Task: estimate the PBEsol ΔSCF on r²SCAN+rVV10 geometries result for a surface As atom (bonded to 3 Ga, and to Ti of the adsorbate; 0.2 Å below the adsorbate-free surface's top heavy atom) beside intact adsorbed Ti(NMe2)4 on bare GaAs(110) (coverage 0.74 per nm²) (remark: its lab check passed, but had no case like this; its calibration, in a metal, may not carry over).
Answer: core-level As 3d5/2 binding energy (from the vacuum level of the adsorbate-free surface, calibrated to one measured line) 45.32 eV